β-Si3N4 (space group P63/m), P on Si's site next to a vacancy of N, charge -1, spin 1/2, on the N site with 3 Si at a mean 1.74 Å, about C1 symmetry, nucleus: Si with 4 N at 1.73 to 1.74 Å, 3.14 Å from the atom with the most spin; r²SCAN on HSE06 geometries (remark: this charge is never the stable one; the isotropic part lacks core polarization); isotropic part of the ²⁹Si hyperfine tensor -38.3 MHz; anisotropic ²⁹Si hyperfine constant b (A∥ = a + 2b) -1.99 MHz
3C-carborundum (space group F-43m), vacancy–hydrogen defect pair (v_Si–H_i), 3C polytype, charge 0, spin 3/2, about C3v symmetry, nucleus: Si with 4 C at 1.88 to 1.89 Å, 4.61 Å from the atom with the most spin, mean of 3 alike; PBEsol on HSE06 geometries (remark: a state with opposed spins is lower; not HSE06's ground state; the isotropic part lacks core polarization); isotropic part of the ²⁹Si hyperfine tensor -1.86 MHz; anisotropic ²⁹Si hyperfine constant b (A∥ = a + 2b) -0.52 MHz